Relaxed structures from a DFT study of Ru on Al's site in Ga3AlAs4 (P-43m)

They can include metastable forms and reference structures, such as a clean host or a free molecule. Learned potentials proposed many of the starting structures, and made any amorphous part.

A periodic cell (Al5As24Ga18Ru, charge -1), relaxed in DD-RSH-CAM:
48
Lattice="-5.6712 -5.6712 5.6712 -5.6712 5.6712 5.6712 -5.6712 0 -11.3425" pbc="T T T"
Ga -8.622 0.022 -8.385
As -7.088 1.431 -7.072
Ga -8.568 -2.912 -5.66
Al -5.677 0.006 -5.66
Ga -8.504 2.913 -5.715
As -10.06 -4.426 -4.4
As -7.131 -1.425 -4.284
As -9.942 1.493 -4.275
Ga -11.319 -2.917 -2.909
Ga -8.528 0.031 -2.863
Ga -11.385 2.927 -2.856
Ga -5.692 -2.818 -2.847
Ga -2.799 0.02 -2.79
As -9.938 -1.431 -1.458
As -15.472 -1.264 -1.519
As -7.107 -4.254 -1.435
As -4.279 -1.399 -1.421
As -12.744 1.437 -1.442
As -7.081 1.412 -1.414
As -9.922 4.278 -1.407
Ga -8.508 -2.815 -0.002
Al -11.341 0.002 -0.029
Al -5.676 0 0.029
Ga -8.507 2.842 -0.001
As -9.91 -4.254 1.432
As -12.737 -1.399 1.42
As -9.933 1.413 1.413
As -4.274 1.436 1.439
As -7.094 4.28 1.406
As -7.078 -1.434 1.458
As -1.541 -1.259 1.515
Ga -11.325 -2.818 2.844
Ga -14.218 0.018 2.788
Ga -5.694 -2.916 2.906
Ga -8.489 0.031 2.861
Ga -5.633 2.926 2.853
As -9.887 -1.424 4.281
As -4.319 -1.438 4.319
As -7.075 1.493 4.274
As -6.956 -4.425 4.397
Ga -8.448 -2.912 5.655
Al -11.339 0.007 5.658
Al -5.673 0.04 5.671
Ga -8.51 2.915 5.714
Ru -5.67 5.363 5.667
As -7.024 -1.44 7.022
As -9.927 1.431 7.072
Ga -8.393 0.022 8.382

A periodic cell (Al5As24Ga18Ru, charge -2, net moment 1 μB), relaxed in DD-RSH-CAM:
48
Lattice="-5.6712 -5.6712 5.6712 -5.6712 5.6712 5.6712 -5.6712 0 -11.3425" pbc="T T T"
As -7.106 1.434 -7.093
As -9.996 -1.47 -7.015
Al -11.34 0.026 -5.67
Al -5.691 0.019 -5.691
Ga -8.515 2.924 -5.728
Ga -8.567 -2.927 -5.618
As -10.007 -4.445 -4.338
As -12.682 -1.471 -4.326
As -7.114 -1.404 -4.282
As -9.943 1.496 -4.273
Ga -11.28 -2.926 -2.9
Ga -14.061 -0.015 -2.94
Ga -8.528 0.04 -2.866
Ga -11.4 2.923 -2.851
Ga -5.688 -2.798 -2.83
Ga -2.825 0.058 -2.839
As -15.499 -1.265 -1.501
As -7.068 -4.234 -1.385
As -9.94 -1.4 -1.44
As -4.255 -1.384 -1.428
As -12.748 1.429 -1.426
As -7.079 1.429 -1.425
As -9.917 4.278 -1.411
Ga -8.506 -2.787 0.001
Al -11.344 0.016 -0.004
Al -5.669 0.013 0.009
Ga -8.505 2.851 0
As -9.942 -4.235 1.389
As -12.755 -1.386 1.43
As -7.071 -1.404 1.446
As -9.931 1.43 1.429
As -4.264 1.428 1.425
As -7.091 4.277 1.412
As -1.509 -1.265 1.505
Ga -11.324 -2.8 2.832
Ga -14.182 0.059 2.839
Ga -5.725 -2.928 2.899
Ga -8.483 0.04 2.868
Ga -2.949 -0.013 2.941
Ga -5.608 2.923 2.851
As -7.003 -4.443 4.34
As -9.899 -1.403 4.283
As -7.065 1.496 4.275
Ga -8.443 -2.924 5.616
Al -11.319 0.022 5.694
Ga -8.491 2.927 5.726
Ru -5.67 5.416 5.671
As -9.899 1.436 7.093
